First-principles data

[HSE] SnTe, sheet: calculated VBM–CBM gap = 0.84 eV
[rev-vdW-DF2] ZnPb2SnO5 [P3m1]: mean atomic volume = 16.0 A^3/atom
[rSCAN] Sn2Si3Ge5 [I-4m2], +1.2% biaxial strain in the (001) plane: half-trace of the in-plane stress tensor (compression negative) = 1.502 GPa
[GGA-PBE] Pt4AgLiIn2 [P4/mmm], lattice fixed to that of Pt4AgCuIn2: calculated VBM–CBM gap = 0.00 eV
[rev-vdW-DF2] TiMoS3Se [P3m1]: length of lattice vector a = 3.274 Å, c lattice constant = 24.59 Å, mass density = 4.641 g/cm^3, average nearest-neighbor distance = 2.441 Å, shortest Mo–neighbor distance in the first coordination shell = 2.421 Å, longest Mo–X distance (X = first-shell neighbor) = 2.543 Å
[LAK] SnGe10Si [Pm] (remark: doubtful: it includes the strain energy of another functional's geometry): heat of formation = 0.06 eV per atom
[GGA-PBE] NbSSe, free-standing 2D crystal: DOS within ~0.2 eV of EF = 0.895 states/eV per atom
[r²SCAN] Pb2ZrHfO6 [Fm-3m] (remark: doubtful: it includes the strain energy of another functional's geometry): heat of formation = -2.79 eV per atom
[SevenNet-l3i5+D3(BJ) (machine-learned potential)] Mg4Al6O12S [I-43m], lattice fixed to that of Cd4Al6O12S: polycrystalline shear modulus in the Voigt-Reuss-Hill approximation = 43.93 GPa, aggregate Young's modulus Y (VRH) = 108.7 GPa, elastic stiffness coefficient c11 = 114.9 GPa, elastic stiffness coefficient c12 = 46.04 GPa, elastic stiffness coefficient c44 = 51.70 GPa, VRH Poisson's ratio = 0.237
[GGA-PBE] MoS2, sheet, +1% uniaxial strain along a shortest lattice vector: ionization potential (IP) = 5.91 eV
[LDA] Ga2AlN3 [Immm]: mean atomic volume = 8.8 A^3/atom
[MACE-MPA-0 (machine-learned potential)] RuCo [P3m1], +1% (0001) biaxial strain: E(ε) − E(0) = 4.003 meV per atom, half-trace of the in-plane stress tensor (compression negative) = 5.023 GPa
[GGA-PBE] CoZnO2 [P3m1], +0.75% (0001) biaxial strain (remark: not the ground state): mean atomic volume = 12.2 A^3/atom
[PBE+D3(BJ)] stannic sulfide (SnS2), free-standing 2D crystal, biaxially strained in plane by +3%: calculated smallest valence-to-conduction band gap at the same k-point = 1.818 eV
[SevenNet-l3i5 (machine-learned potential)] rock-salt ZrN [Fm-3m], +3% biaxial strain in the (110) plane: minimum optical phonon frequency ω_min at the Γ point (imaginary modes negative) = 368.9 cm⁻¹
[GGA-PBEsol] WO3 [P4/nmm]: speed of sound (shear waves, polycrystal) = 3.808 km/s, θD from elastic constants = 524.5 K [expt.: WO3 (phase not stated): Debye temperature 380 K (1 to 55 K, calorimetric, heat capacity)]
[GGA-PBE] cubic caesium lead bromide: heat of formation = -1.40 eV per atom
[GGA-PBEsol] WMo2Si6 [C222]: heat of formation = -0.51 eV per atom
[PET-MAD-S 1.6 (machine-learned potential)] CuAlNBr [I2_12_12_1], -0.8% (001) biaxial strain: E(ε) − E(0) = 1.323 meV per atom, half-trace of the in-plane stress tensor (compression negative) = -1.654 GPa
[GGA-PBEsol] Zr3Cu4Ge2 [P-62m]: length of lattice vector a = 6.367 Å, c lattice constant = 3.977 Å, mass density = 8.006 g/cm^3, average nearest-neighbor distance = 2.523 Å, shortest Ge–neighbor distance in the first coordination shell = 2.477 Å, longest Ge–X distance (X = first-shell neighbor) = 2.769 Å
[MACE-MPA-0 (machine-learned potential)] In2CTe [R3m], -2% biaxial strain in the (0001) plane: minimum optical phonon frequency ω_min at the Γ point (imaginary modes negative) = 46.45 cm⁻¹
[SevenNet-0 (machine-learned potential)] Cu2ScAlO4 [P-3m1]: bulk elastic modulus = 140 GPa
[rev-vdW-DF2] BaSrHf2O6 [P4/mmm], P4/mmm order with 33% unlike pairs: calculated VBM–CBM gap = 3.61 eV
[GGA-PBEsol] Mg14SnSb [Amm2], -1.2% biaxial strain in the (001) plane: DOS within ~0.4 eV of EF = 0.425 states/eV per atom, half-trace of the in-plane stress tensor (compression negative) = -1.121 GPa
[LDA] Ni6Ge2P [P-62m], P = 2 GPa: mean atomic volume = 10.9 A^3/atom
[r²SCAN] Pb4FeTaO8 [Cmmm] (remark: doubtful): harmonic average of the effective mass of holes over crystal directions = 1.072 m0
[LDA] In3Te4 [R-3m], +0.8% (0001) biaxial strain: calculated VBM–CBM gap = 0.00 eV
[PBE+D3(BJ)] 1T-SnSe2 [P-3m1], +2.25% shear strain between [11-20] and [1-100] (remark: doubtful: the gap is so narrow that the bands may be inverted): effective mass of electrons = 0.26 m0 [expt.: unstrained SnSe2 (trigonal, P-3m1): electron mass 0.4 m_e]
[r²SCAN] Ti3IrSi4 [Pm], +1.6% biaxial strain in the (001) plane: DOS within ~0.2 eV of EF = 0.473 states/eV per atom, E(ε) − E(0) = 5.684 meV per atom, half-trace of the in-plane stress tensor (compression negative) = 4.106 GPa
[HSE06+D3(BJ)-ATM] ScGa3Al2N6 [P3m1]: calculated VBM–CBM gap = 3.86 eV
[r²SCAN] HfRu2N3 [P-3m1] (remark: doubtful): heat of formation = -0.36 eV per atom
[GGA-PBE] Cu5Hg [P3m1]: DOS within ~0.4 eV of EF = 0.310 states/eV per atom